Simulation summary

Compound, System, Method, Remark, O K-edge absorption onset at a cross section of 0.25 Mb [eV], Center of mass of the O K-edge XAS spectrum between 528 and 548 eV [eV], X-ray energy at which the O K-edge absorption has its only peak [eV]
InGaZnO4 quenched into the amorphous state at 3 K ps⁻¹, "mean spectrum of 8 random O atoms, defect-free quenched configuration #6, spectral broadening 1 eV, measured ZnO peak used as the energy calibration standard", r2SCAN with a full core hole, such values missed their lab check; a learned potential made the glass, 532.03, 538.48, 534.9